| Formula | Method | Calculated band gap Eg of the bottom layer [eV] | Calculated band gap Eg of the top layer [eV] |
|---|---|---|---|
| PtSe2 on HfNCl | HSE06 with r2SCAN's spin-orbit shift | 3.37 | 1.74 |
| AlOCl on PtSSe | HSE06 with r2SCAN's spin-orbit shift | 2.11 | 7.51 |